## ScNi4Zn (F-43m)
HSE06 results
volume: 12.6 Å³/atom

## Na2LiAu3C6 (R32)
BEEF-vdW results
volume: 20.4 Å³/atom

## zirconium titanate (I4₁md, no. 109), at 3 GPa
rigid-ion Morse (force field) results
volume: 11.6 Å³/atom

## Cr2 Mo3 Nb3 (Immm, no. 71)
r²SCAN+rVV10 results
volume: 15.3 Å³/atom

## Br1 Cl1 P2 Zn4 (I-4, no. 82)
r²SCAN results
volume: 22.7 Å³/atom

## Co3 Ru2 (P4/mmm, no. 123)
r²SCAN+rVV10 results
volume: 11.8 Å³/atom

## Hf1 O4 Sn1 (Pmn2₁, no. 31), +2% uniaxial strain along [001]
LDA results
volume: 12.2 Å³/atom

## Al2 Co4 Ni1 Ru1 (R-3m, no. 166)
PET-OMat-S (machine-learned potential) results
volume: 11.9 Å³/atom